GeSi2N4 (space group P21/m, no. 11) by DD-r2SCANH -> calculated largest gap near EF 6.107 eV, calculated ε(lowest unoccupied) − ε(highest occupied) 6.107 eV
Ga4AlP4As (space group I-4m2) by HISS -> calculated largest gap near EF 2.383 eV, calculated ε(lowest unoccupied) − ε(highest occupied) 2.383 eV
Ba2Cu2SSe2 (space group C2/m, no. 12), Mg-on-Cu substitution, 1 in every 8 substituted by PBEsol -> calculated largest gap near EF 0.944 eV, calculated ε(lowest unoccupied) − ε(highest occupied) 0.000 eV
Al6C3N2 (space group R-3m), Mo substituting for Al (next to 3 C), 1 in 18 by PBE0 (remark: doubtful: the k-mesh, or the interpolation on it, may be too coarse) -> calculated largest gap near EF 1.142 eV, total spin magnetic moment of the cell 1 Bohr magnetons